First-principles data

Formula & Theory & Result \\
\hline
GaAs, doped with 10^17.4 cm⁻³ Mg, grown at 600 °C with anion share 0.5 & VASP (PBEsol) & base-10 logarithm of the hole concentration per cm³ 17.37; chemical-potential supersaturation -0.389 eV \\
4H-SiC, doped with 10^18 cm⁻³ Al and 10^19.8 cm⁻³ Ge, grown at 2200 °C with anion share 1 & VASP (PBEsol with hybrid band edges) & base-10 logarithm of the hole concentration per cm³ 15.95; log10(compensating charge concentration [cm^-3]) 15.07; chemical-potential supersaturation -0.493 eV \\